{"compound": "CGeSi₂ (112̄0)", "space_group": "P3m1", "system": "film 8.7 angstroms in thickness", "method": "GGA-PBE", "γ_surf [J/m²]": 0.21}
{"compound": "AlIn₃P₄ (010)", "space_group": "Cm", "system": "film 10.3 angstroms in thickness", "method": "r2SCAN+rVV10", "remark": "doubtful: it includes the strain energy of another functional's geometry", "γ_surf [J/m²]": 0.89}